First-principles data

| formula | symmetry | theory | result |
|---|---|---|---|
| PdSeO3 | Pnma | r²SCAN | me*[100] 0.55 m0; electron effective mass along c 3.0 m0; b-axis electron effective mass 3.2 m0 |
| LaPt4Sn2 | I4/mcm | r²SCAN | average La Bader charge 1.66 e; average Pt Bader charge -0.83 e; average Sn Bader charge 0.82 e |
| Hf2Ti3As2 | C2/m | r²SCAN | density of states at the Fermi energy 0.64 per eV per atom |
| K3ScZr2S6 | C2/m | r²SCAN | Im ε_inter at ħω = 3 eV 6.3; Im ε_inter at ħω = 5 eV 3.0 |